Calculated properties

[r2SCAN+rVV10] amorphous InGaZnO4 with a surface OH density of 6.9 nm⁻², band of the bend of OH bonded to In and Zn (the lower in wavenumber of 2 such; one mode per cell) at the reacting site before the step O-H* + AlMe3 → O-AlMe2* + CH4, 1.2 nm² surface cell (remark: not checked against measurements; one small patch, and a learned potential made the glass; less sure, as it couples to atoms that were held): infrared intensity (per cell, field normal to the surface) = 13 km/mol
[r2SCAN+rVV10] otherwise clean Si(001)-2×1, band of the Sn-H stretch of SnH bonded to three Si (one mode per cell) at the reacting site before the step H* + H* → H2(g) (at the two atoms of one dimer (Si-H and Sn-H)), 2.4 nm² cell (remark: not checked against measurements): infrared intensity (per cell, field normal to the surface) = 39 km/mol
[GGA-PBEsol] alpha-cristobalite SiO2 (101) surface carrying 4.9 × 10¹⁴ single silanols/cm², band of the Si-O stretch of OH bonded to In and Si (one mode per cell) at the reacting site after the step In-O-H* + HfCl4 → In-O-HfCl3* + HCl (earlier: InMe3 binds at O-H and loses Me as CH4, then H2O replaces the grafted group's Me with OH, releasing CH4 (twice)), 1.6 nm² surface cell (remark: not checked against measurements; another conformer than in r2SCAN+rVV10; the product may have lower forms; rough, from few k-points): infrared intensity (per cell, summed over both in-plane directions) = 230 km/mol
[rev-vdW-DF2] Mo(110) with no preadsorbed species, band of the B-Cl stretch of Cl bonded to B and two Mo (mixed with the Mo-B stretch of B bonded to two Cl and three Mo; B-Cl stretch of Cl bonded to B and Mo; one mode per cell) at the reacting site after the step BCl3 → BCl2* + Cl*, 1.1 nm² surface cell (remark: not checked against measurements; the product may have lower forms): infrared intensity (per cell, field normal to the surface) = 0.7 km/mol
[rev-vdW-DF2] hydroxylated (-111) face of monoclinic-phase HfO2 with singly coordinated OH at 2.3 nm⁻² and bridging OH at 2.3 nm⁻², band of the O-H stretch of hydrogen-bonded OH bonded to Ga and Hf (one mode per cell) at the reacting site after the step O-H* + GaEt3 → O-GaEt2* + C2H6, 1.3 nm² surface cell (remark: not checked against measurements; the product may have lower forms): infrared intensity (per cell, field normal to the surface) = 0.0 km/mol
[GGA-PBEsol] Ru(0001), with a quarter layer of O in hcp hollows (2×2), band of the torsion of CH3 bonded to N (4 modes per cell) at the reacting site after the step Ti(NMe2)4 → Ti(NMe2)3* + NMe2*, 1.0 nm² cell (remark: not checked against measurements; the product may have lower forms): infrared intensity (per cell, field normal to the surface) = 10 km/mol
[GGA-PBEsol] Rh(111) with no preadsorbed species, band of the antisymmetric Ru-C stretch of CH bonded to two C and Ru (mixed with the skeletal bend at CH bonded to two C and Ru; 2 modes per cell) at the reacting site after the step RuCp2 → Ru(C5H5)* + C5H5*, 1.0 nm² surface cell (remark: not checked against measurements; the product may have lower forms): infrared intensity (per cell, field normal to the surface) = 0.0 km/mol
[GGA-PBEsol] β-Si3N4(0001) with 6.0 NH2/nm² and 6.0 NH/nm², band of the symmetric N-H stretch of NH2 bonded to Hf (2 modes per cell) at the reacting site after the step N-Hf(NH2)(NEtMe)2* + NH3 → N-Hf(NH2)2(NEtMe)* + HNEtMe (earlier: Hf(NEtMe)4 binds at N-H and loses NEtMe as HNEtMe, then NH3 replaces the grafted group's NEtMe with NH2, releasing HNEtMe), 1.5 nm² surface cell (remark: not checked against measurements; the product may have lower forms; rough, from few k-points): infrared intensity (per cell, summed over both in-plane directions) = 4.0 km/mol
[GGA-PBEsol] hydroxylated h-La2O3(0001) slab carrying 10.0 OH groups per nm², band of the O-H stretch of hydrogen-bonded OH bonded to two La (one mode per cell) at the reacting site before the step O-H* + HfCl4 → O-HfCl3* + HCl, 1.2 nm² surface cell (remark: not checked against measurements; one of several forms of this termination; rough, from few k-points): infrared intensity (per cell, summed over both in-plane directions) = 420 km/mol
[r2SCAN+rVV10] dimerized Ge(100) slab (2×1 reconstruction, one terminal H per dimer atom), band of the symmetric C-H stretch of CH3 bonded to Si (3 modes per cell) at the reacting site after the step Ge-H* + SiMe3(NMe2) → Ge-SiMe3* + HNMe2, 1.3 nm² surface cell (remark: not checked against measurements; the product may have lower forms): infrared intensity (per cell, field normal to the surface) = 6.4 km/mol